Calculated properties

Calculations on the gas-phase reaction Se(SiH3)2 → Se(SiH3) + SiH3 with CCSD(T)//PBE0-D3(BJ) yield a bond dissociation enthalpy at 298 K of 319.4 kJ/mol. With DFT-r2SCAN, we obtain for wurtzite ZnO doped with 25% Cd on the cation sites (zero stress, single Zn₃₆Cd₁₂O₄₈ SQS, homogeneous polarization switching via the nonpolar h-BN-like phase) (remark: the same calculation in r2SCAN+rVV10 missed its lab check; real films switch at far lower fields) an intrinsic coercive field from the path's steepest slope (forward) of 16.6 MV/cm and an intrinsic coercive field from the path's steepest slope (backward) of 16.3 MV/cm. Calculations on an Al atom (bonded to 3 F, and to O of the surface) of intact adsorbed AlF3 on hydroxylated (0001) surface of α-Al₂O₃ with a bridging OH density of 15.3 nm⁻² (adsorbed at an areal density of 0.73/nm²) with HSE06 ΔSCF on r²SCAN+rVV10 geometries (remark: its lab check passed, but had no case like this) yield a core-level Al 2p3/2 binding-energy shift (relative to the substrate's own line) of 2.08 eV. Calculations on gas-phase SiH₂Cl₂ activation by RhCl(CO) through oxidative addition to yield Rh(SiH₂Cl)Cl₂(CO) with ωB97M-V//ωB97X-D3(BJ) (remark: this method missed its lab check on transition metals' reaction enthalpies) yield a reaction enthalpy at 298 K of -64.4 kJ/mol, a Gibbs energy of reaction at 100 °C and 1 bar of -3.6 kJ/mol, a Gibbs energy of reaction at 200 °C and 1 bar of 13.4 kJ/mol, a Gibbs energy of reaction at 300 °C and 1 bar of 30.4 kJ/mol and a Gibbs energy of reaction at 400 °C and 1 bar of 47.3 kJ/mol. With DFT-r2SCAN, we obtain for an O atom (bonded to 2 In, 1 Ga and 1 Zn; 3.90 Å from the defect) at interstitial H (charge -1; as H on metal; nearest metals In at 1.8 Å, Ga at 2.8 Å, In at 3.1 Å, In at 3.1 Å and Zn at 3.2 Å) in underdense amorphous InGaZnO₄ of density 4.75 g/cm³ (remark: not checked against measurements; a learned potential made the glass; usually not the lowest form at this charge; without the cell's charged background, about 0.2 eV higher per unit of positive charge; with the core hole its sign may differ) an initial-state O 1s binding-energy shift (relative to its element's mean in the defect-free film) of 0.39 eV and an initial-state O 1s binding-energy shift (relative to the same atom without the defect) of -0.05 eV. Calculations on an O vacancy with added F near the interface of amorphous Al2O3 on bixbyite In2O3(001) (5.2 Å into the amorphous Al2O3 from interface 1) with DFT-HSE06 (remark: one site in one model; a nearby site is lower; a lower state of another sort isn't counted; a lower structure may be missing; includes a wider rearrangement of the stack; not checked against measurements) yield a binding energy (positive if bound) relative to a free F atom (Fermi level at the VBM of bixbyite In2O3) of 4.87 eV and a binding energy (positive if bound) relative to a free F atom (Fermi level at mid-gap of bixbyite In2O3) of 6.17 eV. With ωB97M-V/SMD//B3LYP-D4, we obtain for rupture of the Al–O linkage of Al(OH)₂(H₂O)-OAl(OH)₂(H₂O) (a molecular model of Al₂O₃) in water on attack by HO₂⁻ (whose O–O linkage stays intact) (3 extra explicit H2O, [etchant] = 1 M, incoming ligand coordinates to the metal first) (remark: this method missed its lab check; in ωB97M-V/SMD it lies below a neighboring minimum, so is no barrier from that side; includes the metal's uptake of water; the metal may hold too few waters; forms with a further bridge, which can be much lower, were left out) a Gibbs energy of the first transition state relative to the separated reactants (Al-O forms, 25 °C) of -23.1 kJ/mol and a Gibbs energy of the second transition state relative to the separated reactants (2 H transfers, 25 °C) of -24.7 kJ/mol. Calculations on near-interface regular oxygen atom, a-SiO₂ on a-InGaZnO₄, model no. 2 (0.4 Å into the amorphous SiO2 from interface 1, total charge +1, reaction: O-H → H on another O, sought towards the channel's middle) with HISS (remark: one path at one site in one model; not checked against measurements) yield a forward barrier of 0.27 eV, a reverse barrier of 0.28 eV and a reaction energy (final less initial state) of -0.01 eV. Calculations on CF₂ adsorbed on hydroxylated monoclinic HfO₂(1̄11) with 2.3 × 10¹⁴ terminal and 2.3 × 10¹⁴ bridging OH per cm² (not dissociated, surface concentration 0.76E14 cm-2) with r²SCAN+rVV10 (remark: at best metastable, as a reacted form is lower in r2SCAN+rVV10; a bond of the surface opens) yield a shortest bond from adsorbate F to surface Hf of 2.61 Å, a shortest bond from adsorbate C to surface Hf of 2.35 Å, a shortest bond from adsorbate C to surface O of 1.39 Å and a largest change in C-F bond length on adsorption of 0.128 Å. With ωB97X-D3(BJ), we obtain for gaseous Hf(O)H2 (name: dihydridooxohafnium) a harmonic wavenumber (mode 1 of 6 in ascending order) of 379 cm-1, a harmonic wavenumber (mode 2 of 6 in ascending order) of 507 cm-1, a harmonic wavenumber (mode 3 of 6 in ascending order) of 634 cm-1, a harmonic wavenumber (mode 4 of 6 in ascending order) of 975 cm-1, a harmonic wavenumber (mode 5 of 6 in ascending order) of 1588 cm-1 and a harmonic wavenumber (mode 6 of 6 in ascending order) of 1621 cm-1. With LAK on r²SCAN geometries, we obtain for an H on metal at an O vacancy holding two H (charge 0) in amorphous Ga-Zn-O with Ga:Zn = 1:2 (remark: such values missed their lab check, which had only other elements; a learned potential made the glass; some sites include a lasting rearrangement of the glass) a size of the quadrupole coupling C_Q of ²H (mean over 4 sites) of 0.065 MHz, a size of the quadrupole coupling C_Q of ²H (lowest of 4 sites) of 0.043 MHz, a size of the quadrupole coupling C_Q of ²H (highest of 4 sites) of 0.103 MHz and a scatter (1σ) of the size of the quadrupole coupling C_Q of ²H (over 4 sites) of 0.026 MHz. Calculations on the reaction WHF(g) → WF(g) + H(g) with r²SCAN-D4//ωB97X-D3(BJ) (remark: not checked against measurements) yield a bond dissociation energy at 0 K of 3.05 eV. With harmonic transition-state theory on rev-vdW-DF2, we obtain for the surface reaction AlH(CH₃)₂Cl(ads) + Ir(CO)₃(ads) → Al(CH₃)₂Cl(ads) + IrH(CO)₃(ads) on Al/Ir-terminated IrAl(110) (remark: this method missed its lab check on barriers; a bond is so stretched that an adsorbate may be little more than its pieces) a log10 of the forward rate constant in s⁻¹ (200 °C, per site at unit coverages) of 2.1, a log10 of the forward rate constant in s⁻¹ (300 °C, per site at unit coverages) of 4.0 and a log10 of the forward rate constant in s⁻¹ (400 °C, per site at unit coverages) of 5.3. Calculations on an Al atom (bonded to 3 Cl, and to Si of the surface) of intact adsorbed AlCl3 on bare Si(100), with buckled dimers (p(2×2)) (coverage 0.85 per nm²) with PBEsol ΔSCF on r²SCAN+rVV10 geometries (remark: not checked against measurements) yield a core-level Al 2p3/2 binding-energy shift (relative to Al bonded to 3 Cl in gaseous AlCl3) of -2.69 eV. Calculations on a Ga atom (bonded to 5 O at 1.90 to 1.98 Å) in a-Ga₂O₃ (quenched, defect-free, sample ID 4) with r²SCAN with semicore states (remark: such values missed their lab check; a learned potential made the glass) yield a quadrupole coupling C_Q of ⁷¹Ga of 33.8 MHz. With r²SCAN+rVV10, we obtain for SiMe3(OEt) adsorbed on Si0.5Ge0.5(100)-(2×1), with one H on each dimer atom (not dissociated, surface concentration 0.82E14 cm-2) (remark: one random arrangement of the alloy) a deformation energy of the surface of 0.00 eV, a deformation energy of the adsorbate of 0.01 eV, an interaction energy of the deformed adsorbate and surface of -0.42 eV and a nonlocal dispersion term of the adsorption energy of -0.35 eV. Calculations on Cu_i at the (111) ESF in Ge [Fd3̄m, cubic] (defect charge of +1) with r²SCAN (VASP) (remark: not checked against measurements) yield a segregation energy (on the lowest site in or beside the fault, negative if bound) of -0.075 eV. Calculations on SiI₂N(C(CH₃)(NCH₃))(CH₃)* → Me-amd* + SiI₂* on the Ru/Si-terminated (110) surface of CsCl-type RuSi (Me-amd: N,N'-dimethylacetamidinate) with optB88-vdW//rev-vdW-DF2 (remark: not checked against measurements) yield a reaction energy (each species adsorbed separately) of 0.48 eV. Calculations on the Ni adatom on Ni/Si-terminated fluorite NiSi2(110) (unreconstructed) with DFT-r2SCAN (remark: not checked against measurements; this ideal face wouldn't be stable in equilibrium) yield a Vineyard attempt frequency (along [-110]) of 0.37 THz and a magnitude of the saddle's imaginary frequency (along [-110]) of 2.8 THz. With DD-RSH-CAM, we obtain for Cl on Se's site in As2Se3 [C2/m] (on the 4i site with 3 As neighbours at a mean 2.62 Å) (remark: this method missed its lab check) a transition level above valence band (+1/-1) of 0.76 eV and a transition level below conduction band (+1/-1) of 0.18 eV. Calculations on the gas-phase ligand exchange SiH3N(CH3)2 + Al(C2H5)3 → SiH3CH2CH3 + Al(N(CH3)2)(C2H5)2 with ωB97X-D3(BJ) yield a Si-N distance (reacting bond in the first reactant) of 1.72 Å, a Si-N Mayer bond order (reacting bond in the first reactant) of 1.11, a Hirshfeld charge on the Si in the first reactant of 0.34 e, a Al-C distance (reacting bond in the second reactant) of 1.96 Å, a Al-C Mayer bond order (reacting bond in the second reactant) of 1.03 and a Hirshfeld charge on the Al in the second reactant of 0.57 e. With RPBE//rev-vdW-DF2, we obtain for splitting of SiF₃CH₃* into co-products CH₃* and SiF₃* on the (0001) face of ruthenium (remark: not checked against measurements) a reaction energy (each species adsorbed separately) of -0.16 eV. With r²SCAN+rVV10, we obtain for polar orthorhombic (Pca21) Hf₀.₅Zr₀.₅O₂ with Ti on 6.25% of the cation sites (coherent with the (001) plane of the polar phase at 0% biaxial strain, in its own most stable orientation, one SQS supercell (Hf₁₅Zr₁₅Ti₂O₆₄)) an effective coordination number of Ti of 5.9, a mean bond length of Ti of 2.015 Å, an effective coordination number of Hf of 6.8, a mean bond length of Hf of 2.130 Å, an effective coordination number of Zr of 6.7 and a mean bond length of Zr of 2.143 Å. With scalar-relativistic Hartree-Fock, we obtain for an isolated neutral F–Ca atom pair (lowest-energy state found, classical scattering from the repulsive branch, as a function of c.m. collision energy) (remark: not checked against measurements) a momentum-transfer cross section (at 100 eV) of 2.26 Å², a momentum-transfer cross section (at 300 eV) of 1.29 Å², a momentum-transfer cross section (at 1000 eV) of 0.609 Å² and a momentum-transfer cross section (at 3000 eV) of 0.244 Å². With DFT-HSE06, we obtain for wurtzite AlN alloyed with Mg and Mo at 12.5% and 4.17% of the cation sites, respectively (σ = 0, single SQS configuration, Al₄₀Mg₆Mo₂N₄₈) a static permittivity perpendicular to c (at fixed strain) of 8.72 and a static permittivity along c (at fixed strain) of 11.17. Calculations on BCl3 adsorbed on amorphous Si2N2O with 1.7 NH2, 3.4 OH and 3.4 NH per nm² (1.18 nm² cell) with r²SCAN+rVV10 (remark: not checked against measurements; includes a surface proton's move; one patch of a glass that a learned potential made; the slab has a lower form) yield a molecular adsorption energy (negative if bound) of -1.59 eV. Calculations on the aqueous equilibrium [Au(H2O)2]⁺ + C3H4N2 ⇌ [Au(C3H4N2)(H2O)]⁺ + H2O (ligand, in any protonation state: pyrazole) with r²SCAN-D4/SMD//B3LYP-D4 with no outer waters (remark: the same calculation in ωB97M-V/SMD missed its lab check; the method's mean absolute error on like measurements is 8.8 log units) yield a log10 of the binding constant at 25 °C of 12.4. With r²SCAN + Boltzmann transport with electron-phonon scattering, we obtain for B2 LuIr [Pm-3m] (remark: this method missed its lab check; may not be converged) a phonon-limited resistivity at 295 K of 3.42 μΩ cm and an electron mean free path at 295 K, as ρλ over the phonon-limited resistivity of 56.7 nm. Calculations on the gas-phase ion-pair formation e⁻ + AlHI2 → AlHI⁺ + I⁻ + e⁻ with r²SCAN-D4//ωB97X-D3(BJ) (remark: not checked against measurements) yield a thermochemical threshold energy at 0 K of 7.66 eV. With harmonic transition-state theory on rev-vdW-DF2, we obtain for the surface reaction CH₃CH₂CH₂* → CH₃CHCH₂* + H* on the Al-terminated γ-TiAl(110) surface (remark: this method missed its lab check on barriers) a log10 of the forward rate constant in s⁻¹ (200 °C) of 4.3, a log10 of the forward rate constant in s⁻¹ (300 °C) of 5.8, a log10 of the forward rate constant in s⁻¹ (400 °C) of 6.8 and a log10 of the backward rate constant in s⁻¹ (300 °C, per site at unit coverages) of 4.3. With ωB97M-V//ωB97X-D3(BJ), we obtain for the gas-phase DEA reaction TiHF + e⁻ → TiH + F⁻ (remark: not checked against measurements) a thermochemical threshold energy at 0 K of 2.99 eV. Calculations on the reaction MoO2I2(g) + 3/2 N2H4(g) → Mo(s) + 3/2 N2(g) + 2 H2O(g) + 2 HI(g) with r²SCAN+rVV10//rev-vdW-DF2 (remark: this method missed its lab check, putting depositions too far uphill) yield an electronic reaction energy of 0.32 eV, a reaction free energy with each gas at 1 bar (200 °C) of -2.02 eV, a reaction free energy with each gas at 1 bar (300 °C) of -2.43 eV and a reaction free energy with each gas at 1 bar (400 °C) of -2.83 eV.